Within PBEsol, bulk Si + 1 As + 3 Si (q = +2, config. 498386) is found to have an energy from the start of -0.84 eV.

HfO2: monoclinic HfO2 with 2 Al added, and 2 Hf and 1 O removed, structure e1d2c3 was studied in r²SCAN, where its energy from the start equals -0.69 eV.